First-principles data

Compound  Space group  Functional  Result  measured
ULiIBr₄  C2/m, No. 12  r2SCAN+U  hole mass parallel to the c-axis 2.9 m₀  -
Ti₃Zn₂MgO₈  C2/m, No. 12  r2SCAN+U  hole mass parallel to the c-axis 5.3 m₀; hole effective mass along the b axis 7.8 m₀; effective mass of holes normal to the (100) plane 22 m₀  -
TaLi₈O₆  P-1, No. 2  r2SCAN meta-GGA  hole mass 26° off the (010) normal 6.5 m₀; m_h at 11° to the (001) plane normal 19 m₀; valence-band hole effective mass at an angle of 7° to a 35 m₀  -
Cs3PdS2  R-3c  r2SCAN+rVV10  valence-band hole effective mass within the ab plane 8.5 m₀; hole mass parallel to the c-axis 13 m₀  -
RbK2DyV2O8  P-3m1  r2SCAN meta-GGA  valence-band hole effective mass within the ab plane 3.5 m₀; hole mass parallel to the c-axis 3.6 m₀  -
Sn₂Tl₂CsCl₇  Imm2, No. 44  r2SCAN+rVV10  hole effective mass along a 0.21 m₀; hole mass parallel to the c-axis 4.3 m₀  -
GaSb  P42/mnm  r2SCAN+rVV10  valence-band hole effective mass within the ab plane 0.31 m₀; hole mass parallel to the c-axis 0.63 m₀  GaSb (F-43m): hole mass 0.4 m_e (approximate)
NaPaCl6  R-3  r2SCAN+rVV10  valence-band hole effective mass within the ab plane 7.7 m₀; hole mass parallel to the c-axis 10 m₀  -
C₁₁H₁₀O₃  P2₁, No. 4  r2SCAN+rVV10  hole effective mass along the b axis 1.3 m₀; valence-band hole effective mass at an angle of 2° to a 1.5 m₀; m_h at 2° to the (001) plane normal 6.4 m₀  -
C₁₉H₁₇ClO₂  P-1, No. 2  r2SCAN+rVV10  m_h at 6° to the (001) plane normal 10 m₀; hole effective mass at 9 degrees from the direction perpendicular to the bc plane 18 m₀; hole mass m_h at 7° off the b-axis 24 m₀  -
TaO2Br  Cmcm  r2SCAN+rVV10  hole effective mass along a 0.96 m₀; hole effective mass along the b axis 3.0 m₀; hole mass parallel to the c-axis 7.8 m₀  -
CaY2S4  Cmcm  r2SCAN meta-GGA  hole mass parallel to the c-axis 0.40 m₀; hole effective mass along the b axis 1.9 m₀; hole effective mass along a 4.0 m₀  -
TcAgBr₅  C2/c, No. 15  r2SCAN+rVV10  hole effective mass at 14 degrees from the direction perpendicular to the bc plane 1.6 m₀; hole effective mass along the b axis 1.9 m₀; hole effective mass at 14° from the c axis 7.8 m₀  -
LuTeCl  Pmmn, No. 59  r2SCAN+rVV10  hole effective mass along a 0.20 m₀; hole effective mass along the b axis 0.51 m₀; hole mass parallel to the c-axis 13 m₀  -
C11H14BrKN4O2Pt  C2/m  r2SCAN+rVV10  hole effective mass at 3° from the c axis 3.7 m₀; hole effective mass at 3 degrees from the direction perpendicular to the bc plane 14 m₀  -
NbIr₂Ba₃O₉  P6₃/mmc, No. 194  r2SCAN meta-GGA  valence-band hole effective mass within the ab plane 2.6 m₀; hole mass parallel to the c-axis 2.0 m₀  -
C38H12F10N4  P-1  r2SCAN+rVV10  hole effective mass m_h* at 15° to the [1−10] axis 0.74 m₀; valence-band hole effective mass at an angle of 20° to a 3.3 m₀  -
Sr₁₁P₁₀  Immm, No. 71  r2SCAN+rVV10  hole mass parallel to the c-axis 0.20 m₀; hole effective mass along a 0.56 m₀; hole effective mass along the b axis 0.71 m₀  -
K2NaGaSb2  Ibam  r2SCAN+rVV10  hole effective mass along a 0.44 m₀; hole mass parallel to the c-axis 1.2 m₀; hole effective mass along the b axis 9.6 m₀  -
CuErPbSe₃  Pnma, No. 62  r2SCAN meta-GGA  hole effective mass along the b axis 0.42 m₀; hole effective mass along a 1.5 m₀; hole mass parallel to the c-axis 2.2 m₀  -
Ca₂H₃Br  P-3m1, No. 164  r2SCAN meta-GGA  valence-band hole effective mass within the ab plane 0.20 m₀; hole mass parallel to the c-axis 2.1 m₀  -
RaGdCuO₅B  P4bm, No. 100  r2SCAN meta-GGA  valence-band hole effective mass within the ab plane 0.38 m₀  -
C9H13ClO4  P21  r2SCAN+rVV10  hole effective mass along the b axis 17 m₀; hole mass parallel to the c-axis 27 m₀  -
TbLaNBr₃  C2/m, No. 12  r2SCAN+rVV10  hole effective mass along the b axis 0.79 m₀  -